DFT results

## WP (No. 216), pressurized to 10 GPa
DFT (r2SCAN) results
remark: doubtful: it includes the strain energy of another functional's geometry
enthalpy relative to the WC-type phase: 1326 meV/atom